Calculated properties

Q: What does r²SCAN+rVV10 give for tetragonal P42/nmc Hf0.75Zr0.25O2 with Mg substituting 3.12% of the cation sites and charge-compensating vacancies on 1.56% of the O sites (no applied stress, one SQS realization with cell contents Hf23Zr8MgO63) (remark: not checked against measurements)?
A: The shortest edge length of the pseudo-cubic unit cell is 5.056 Å, the intermediate pseudocubic lattice constant is 5.056 Å and the longest cell edge in the pseudocubic setting is 5.165 Å.